DFT results

alpha-KHF₂ (I4/mcm), +0.75% [100] uniaxial strain
functional: DFT-PBE
cell length c: 6.900 Å
mass per unit volume: 2.271 g/cc
average nearest-neighbor distance ⟨d_NN⟩: 1.565 Å
d_min(H–first shell): 1.152 Å
maximum first-shell bond length around hydrogen: 1.152 Å
average transverse strain: -0.218 %
lab value: unstrained KHF2 (I4/mcm): density = 2.37 g/cm³; unstrained KHF2 (tetragonal, I4/mcm): a = 5.67, c = 6.81 Å

FeCo2Ni (P4/mmm), +0.5% biaxial strain in the (100) plane
functional: DFT-PBEsol
cell length c: 3.521 Å
mass per unit volume: 9.100 g/cc
average nearest-neighbor distance ⟨d_NN⟩: 2.454 Å
d_min(Co–first shell): 2.454 Å
maximum first-shell bond length around cobalt: 2.479 Å
out-of-plane strain normal to (100): -0.630 %

ordered CuIn₀.₅Ga₀.₅Se₂ (I4̄), biaxially strained by -1.5% in the (100) plane
functional: DFT-PBEsol
cell length c: 11.21 Å
mass per unit volume: 5.753 g/cc
average nearest-neighbor distance ⟨d_NN⟩: 2.416 Å
d_min(Se–first shell): 2.378 Å
maximum first-shell bond length around selenium: 2.596 Å
out-of-plane strain normal to (100): 1.921 %

Ba2SrTi3O9 (P3m1), +1.5% biaxial strain in the (001) plane
functional: DFT-PBE
remark: doubtful: the cells may differ in a second way, such as a distortion that only some of them made, so their differences needn't come from the stated change
cell length c: 6.942 Å
mass per unit volume: 5.341 g/cc
average nearest-neighbor distance ⟨d_NN⟩: 2.044 Å
d_min(Sr–first shell): 2.671 Å
maximum first-shell bond length around strontium: 3.124 Å
out-of-plane strain normal to (001): -1.022 %

CuIn₄ (I4/mmm), -1.5% [100] uniaxial strain
functional: DFT-PBE
cell length c: 21.93 Å
mass per unit volume: 7.361 g/cc
average nearest-neighbor distance ⟨d_NN⟩: 3.023 Å
d_min(Cu–first shell): 2.870 Å
maximum first-shell bond length around copper: 2.870 Å
average transverse strain: 0.727 %

La₂Ru₃Pt₃B₄ (P6/mmm), biaxially strained by -2% in the (101̄0) plane
functional: DFT-PBEsol
cell length c: 5.762 Å
mass per unit volume: 12.41 g/cc
average nearest-neighbor distance ⟨d_NN⟩: 2.276 Å
d_min(La–first shell): 2.797 Å
maximum first-shell bond length around lanthanum: 3.382 Å
out-of-plane strain normal to (101̄0): 2.150 %

Ta3Al2C3Si2 (R3m), -0.75% biaxial strain in the (10-10) plane
functional: DFT-PBEsol
cell length c: 46.28 Å
mass per unit volume: 9.091 g/cc
average nearest-neighbor distance ⟨d_NN⟩: 2.223 Å
d_min(C–first shell): 2.040 Å
maximum first-shell bond length around carbon: 2.252 Å
out-of-plane strain normal to (101̄0): 0.388 %

RhCo (R3̄m), biaxially strained by -2% in the (112̄0) plane
functional: DFT-PBEsol
cell length c: 24.40 Å
mass per unit volume: 11.36 g/cc
average nearest-neighbor distance ⟨d_NN⟩: 2.441 Å
d_min(Co–first shell): 2.366 Å
maximum first-shell bond length around cobalt: 2.637 Å
out-of-plane strain normal to (112̄0): 1.405 %

L10 AuAg (P4/mmm), biaxially strained by +1% in the (100) plane
functional: DFT-PBE
cell length c: 4.253 Å
mass per unit volume: 14.03 g/cc
average nearest-neighbor distance ⟨d_NN⟩: 2.886 Å
d_min(Ag–first shell): 2.886 Å
maximum first-shell bond length around silver: 2.960 Å
out-of-plane strain normal to (100): -0.828 %

ZnPbO₂ (P4mm), -1% [100] uniaxial strain
functional: rev-vdW-DF2
cell length c: 4.076 Å
mass per unit volume: 7.723 g/cc
average nearest-neighbor distance ⟨d_NN⟩: 2.115 Å
d_min(O–first shell): 2.019 Å
maximum first-shell bond length around oxygen: 2.048 Å
average transverse strain: 0.526 %

ordered Mg₀.₅Zn₀.₅Se (P4̄m2), biaxially strained by +1% in the (100) plane
functional: DFT-PBE
cell length c: 5.946 Å
mass per unit volume: 4.024 g/cc
average nearest-neighbor distance ⟨d_NN⟩: 2.529 Å
d_min(Se–first shell): 2.505 Å
maximum first-shell bond length around selenium: 2.596 Å
out-of-plane strain normal to (100): -0.754 %

ordered Ag₂Sb₀.₅As₀.₅ (P4mm), -3% [100] uniaxial strain
functional: DFT-PBE
cell length c: 6.833 Å
mass per unit volume: 8.561 g/cc
average nearest-neighbor distance ⟨d_NN⟩: 2.783 Å
d_min(Sb–first shell): 2.761 Å
maximum first-shell bond length around antimony: 3.008 Å
average transverse strain: 1.257 %